First-principles data

- Ba3Pd4Sb4 [C2/m]: DFT-r2SCAN net moment 0.00 μB/atom
- stannite-type Cu2FeSnSe4: DFT-r2SCAN net moment 0.00 μB/atom
- ordered GaSb0.875As0.125 [F-43m]: r²SCAN+rVV10 net moment 0.00 μB/atom
- UNiGe [Pnma]: DFT-r2SCAN net moment 0.00 μB/atom
- Pd2In3 [P-3m1]: DFT-r2SCAN net moment 0.00 μB/atom
- Gd7Ti8O26 [P1]: r²SCAN+U (remark: the magnetic order is undecided) net moment 0.20 μB/atom
- Pt7Cu5 [C2/m]: r²SCAN+rVV10 net moment 0.00 μB/atom
- TmOI [P4/nmm]: r²SCAN+D4 (remark: 4f moments left out) net moment 0.00 μB/atom
- La4Sn2I3 [P-3m1]: r²SCAN+rVV10 net moment 0.00 μB/atom
- ZrPtSn [F-43m]: HSEsol net moment 0.00 μB/atom
- Gd3InO6 [Ia-3]: r²SCAN+rVV10 net moment 0.00 μB/atom
- La3HgO [Pm-3m]: r²SCAN+rVV10 net moment 0.00 μB/atom